Calculated properties

compound, symmetry, theory, γ (r2SCAN) [mJ/(mol K²)]
Pr2IrPt3, "R-3m, no. 166", r2SCAN with the coupling to phonons, 20.25
WRu3, "P63/mmc, no. 194", r2SCAN with the coupling to phonons, 19.72
Cr5B3, "I4/mcm, no. 140", r2SCAN with the coupling to phonons, 20.11
Ni2RhIn3, "Cmmm, no. 65", r2SCAN with the coupling to phonons, 7.27